Simulation summary

amorphous In-Ga-Zn oxide (In:Ga:Zn = 2:3:1), O atom (neighbours Zn at 1.85 Å (which has 3 O), In at 2.06 Å (4 O), In at 2.10 Å (6 O); 3.24 Å from the defect) at an O vacancy with one H 6.0 Å away (charge 0; as H on metal; the missing O was bonded to 1 In and 2 Ga; the metals nearest to the vacant site are In at 2.0 Å, Zn at 2.2 Å, Ga at 2.5 Å, Ga at 3.0 Å and In at 3.1 Å) by HSE06 on r2SCAN geometries (remark: not checked against measurements; a learned potential made the glass; this form is never the stable one in HSE06) -> ¹⁷O Fermi contact term -66.3 MHz, ¹⁷O hyperfine tensor eigenvalue closest to zero -55.6 MHz, ¹⁷O hyperfine tensor eigenvalue of second-largest magnitude -56.1 MHz, largest-magnitude principal value of the ¹⁷O hyperfine tensor -87.1 MHz